DFT results

| formula | functional | remark | ΔE of reaction with adsorbates at infinite separation [eV] |
|---|---|---|---|
| the reaction Ru(C2H4)Cp(CO)2* → RuCp(CO)2* + C2H4* on Ru(10-11) | RPBE//rev-vdW-DF2 | this method puts whole depositions too far uphill; a ligand is bound by another atom than usual | -0.22 |